Calculated properties

4H-silicon carbide (P63mc), F_{i}-O_{i} complex, 4H host, defect with charge +1 and Cs point-group symmetry | PBEsol at r2SCAN's lattice | bond length O-C (at the defect): 1.392 Å | bond length F-C (at the defect): 1.445 Å
Mo(110) with one threefold-site O atom per two top-layer Mo atoms (2×1 periodicity), O atom (in CH3O; bonded to C, and to 3 Mo of the surface) of reacted SiMe3(OMe) (split into C3H9Si (on O) and CH3O (on Mo)), θ = 0.89 nm⁻² | r2SCAN+rVV10 (remark: other products may be lower) | bond length O-C: 1.44 Å | shortest bond length O-Mo (to the surface): 2.11 Å | longest bond length O-Mo (to the surface): 2.22 Å | height above the adsorbate-free surface's top heavy atom: 0.3 Å
uncovered (110) face of tungsten, O atom (bonded to C and Hf) of intact adsorbed Hf(OMe)4, θ = 0.88 nm⁻² | r2SCAN+rVV10 | bond length O-C: 1.40 Å | bond length O-Hf: 1.92 Å | height above the adsorbate-free surface's top heavy atom: 3.9 Å
uncovered (111) face of rhodium, O atom (bonded to C and Al, and to Rh of the surface) of intact adsorbed AlMe2(OiPr), θ = 1.01 nm⁻² | r2SCAN+rVV10 (remark: partly dissociated, with a bond stretched by over 18%; at best metastable, as a reacted form is lower) | bond length O-C: 1.43 Å | bond length O-Al: 1.78 Å | bond length O-Rh (to the surface): 2.12 Å | height above the adsorbate-free surface's top heavy atom: 2.2 Å
Si0.5Ge0.5(100)-(2×1), with one H on each dimer atom, O atom (in C2H2F3O2; bonded to C, and to Si of the surface) of reacted CF3COOH (turned into C2H2F3O2 (with H from the slab, on Si)), coverage 0.82 per nm² | r2SCAN+rVV10 (remark: one random arrangement of the alloy; other products may be lower) | bond length O-C: 1.39 Å | bond length O-Si (to the surface): 1.68 Å | height above the adsorbate-free surface's top heavy atom: 1.5 Å
clean TiN(100) surface, O atom (bonded to C, and to Ti of the surface) of intact adsorbed tBuCOOH, θ = 0.86 nm⁻² | r2SCAN+rVV10 (remark: at best metastable, as a reacted form is lower) | bond length O-C: 1.34 Å | bond length O-Ti (to the surface): 1.98 Å | height above the adsorbate-free surface's top heavy atom: 1.9 Å
Si(100)-(2×1) with two H atoms per dimer, one at each end, O atom (in C5H9O2; bonded to C, and to Si of the surface; accepting an H bond from O) of reacted acetylacetone (enol) (turned into C5H9O2 (with H from the slab, on Si)), θ = 0.85 nm⁻² | r2SCAN+rVV10 (remark: other products may be lower) | bond length O-C: 1.46 Å | bond length O-Si (to the surface): 1.66 Å | hydrogen-bond length from H to its acceptor (accepted from O): 1.82 Å | height above the adsorbate-free surface's top heavy atom: 1.6 Å
clean CoSi2(111) with the surface stacking sequence Si/Co/Si, O atom (in C2H3O; bonded to C, and to Si of the surface) of reacted acetic acid (split into C2H3O (on Co and Si) and OH (on Si)), θ = 0.91 nm⁻² | r2SCAN+rVV10 (remark: other products may be lower) | bond length O-C: 1.32 Å | bond length O-Si (to the surface): 1.75 Å | height above the adsorbate-free surface's top heavy atom: 1.6 Å